CpRh(C2H4)2/purge/H2/purge sequence for thermal Rh ALD on Rh(111), doses: 10 Pa for 2 s then 100 Pa for 10 s, with 5 s purges by a mean-field microkinetic model on r²SCAN+rVV10//rev-vdW-DF2 (worse than guessing on published processes) (remark: this model missed its lab check; the model has no sink for the precursor's carbon, so any that stays limits growth; the slab's lower magnetic state isn't used; near this end, the cycles swing, perhaps falsely, and their mean is taken) -> ALD window start temperature (temperature scan 50 to 400 °C) 200 °C
thermal ALD of Ru on Ru(0001) from RuCl4, then O2, then H2, doses: 10 Pa for 2 s then 100 Pa for 10 s then 100 Pa for 10 s, with 5 s purges by a mean-field microkinetic model on rev-vdW-DF2 (worse than guessing on published processes) (remark: this model missed its lab check; rests on which adsorbates are assumed to crowd each other; the film may be impure; by-products leave only because the model's crowding weakens their binding) -> ALD window start temperature (temperature scan 50 to 400 °C) 175 °C, maximum deposition temperature within the ALD window, scanned from 50 to 400 °C 225 °C
three-step thermal ALD of Ir on Ir(111) ([Ir(cod)(EtCp)] → O2 → H2), doses: 10 Pa for 2 s then 100 Pa for 10 s then 100 Pa for 10 s, with 5 s purges, cod: 1,5-cyclooctadiene by a mean-field microkinetic model on rev-vdW-DF2 (worse than guessing on published processes) (remark: this model missed its lab check; the model has no sink for the precursor's carbon, so any that stays limits growth; rests on which adsorbates are assumed to crowd each other; the precursor may go on decomposing, so the real window may end far lower; the film may be impure; near this end, the cycles swing, perhaps falsely, and their mean is taken) -> ALD window start temperature (temperature scan 50 to 400 °C) 300 °C